hybrid DFT (HSE06) gives a C–Ti defect pair (CO–TiHf) in monoclinic hafnium oxide (charge -1, spin 1/2, on the O site with 4 Hf at a mean 2.20 Å, about C1 symmetry, nucleus: O with 1 Ti at 2.02 Å and 2 Hf at 2.04 to 2.10 Å, 2.73 Å from the atom with the most spin) (remark: this charge is never the stable one) a ¹⁷O isotropic hyperfine coupling constant of -6.72 MHz, an anisotropic ¹⁷O hyperfine coupling constant b (A∥ = a + 2b) of -2.36 MHz, a ¹⁷O quadrupole coupling constant of -1.43 MHz, a η_Q of 0.29, a Voronoi atomic spin population ρ of 0.014 electrons and a s-projected spin magnetization within the atom's PAW sphere of 0.001 electrons.
hybrid DFT (HSE06) predicts that interstitial Ta in α-Al2O3 [R-3c] (charge 0, spin 1/2, about C1 symmetry, nucleus: O with 3 Al at 1.83 to 1.93 Å and 1 Ta at 2.16 Å, 2.16 Å from the atom with the most spin) has a ¹⁷O isotropic hyperfine coupling constant of -1.32 MHz, an anisotropic ¹⁷O hyperfine coupling constant b (A∥ = a + 2b) of -4.62 MHz, a ¹⁷O quadrupole coupling constant of -1.82 MHz, a η_Q of 0.24, a Voronoi atomic spin population ρ of 0.051 electrons and a site-projected net spin of p character (PAW sphere) of 0.012 electrons.
PBEsol on HSE06 geometries gives C on O's site next to Ge on Ga's site in beta-Ga2O3 [C2/m] (charge 0, spin 1/2, on the Ga site with 4 O at a mean 1.84 Å and the O site with 3 Ga at a mean 1.87 Å, about C1 symmetry, nucleus: O with 3 Ga at 1.85 to 1.94 Å, 2.75 Å from the atom with the most spin) a ¹⁷O isotropic hyperfine coupling constant of -27.9 MHz, an anisotropic ¹⁷O hyperfine coupling constant b (A∥ = a + 2b) of -9.29 MHz, a ¹⁷O quadrupole coupling constant of 6.10 MHz and a Voronoi atomic spin population ρ of 0.063 electrons.
r²SCAN on HSE06 geometries predicts that a Sb–vacancy defect pair (SbGe–VGe) in rutile germanium dioxide (charge -2, spin 1/2, about C1 symmetry, nucleus: O with 3 Ge at 1.86 to 1.92 Å, 2.56 Å from the atom with the most spin) (remark: in a test radical the isotropic part was over 25% off the all-electron value) has a ¹⁷O isotropic hyperfine coupling constant of -3.94 MHz and an anisotropic ¹⁷O hyperfine coupling constant b (A∥ = a + 2b) of -5.09 MHz.